B3PW91 gives ordered Si0.5Sn0.5 (P6_3mc, hexagonal) (biaxial ε_∥ = +3%, (0001) plane) a calculated E_gap of 0.69 eV.
GGA-PBEsol predicts that Hf3Zr2CrN6 (P2/m) (+2% uniaxial strain along [100], other dimensions held) has a calculated E_gap of 0.00 eV.